Calculated properties

the gas-phase reaction Rh(Me-amd)(CO)2 → Rh(Me-amd)(CO) + CO, Me-amd: N,N'-dimethylacetamidinate / a collision-limit estimate on PBE0-D3(BJ) with Lindemann falloff (remark: not checked against measurements) / log k upper limit (base 10, k in s⁻¹) at 300 °C and 100 Pa N2 -2.1
gas-phase reaction BH2N(C(CH3)(NCH3))(CH3) → BH2N(C(CH3)(N))(CH3) + CH3 / a collision-limit estimate on ωB97M-V//PBE0-D3(BJ) with Lindemann falloff (remark: not checked against measurements) / log k upper limit (base 10, k in s⁻¹) at 300 °C and 100 Pa N2 -10.3